Computed values

Pd2Si in P-62m | r²SCAN | adhesion energy per unit area on GaN(101̄0) from r2SCAN DFT: 1.51 J m-2 | interfacial excess energy per unit area in contact with GaN(101̄0) at the r²SCAN level: 1.89 J m-2 | r2SCAN ratio of work of adhesion on GaN(101̄0) to work of cohesion: 0.49